Simulation summary

[r2SCANh] SrBi2TiO6 (R3), at p = 4 GPa: computed VBM–CBM gap = 3.85 eV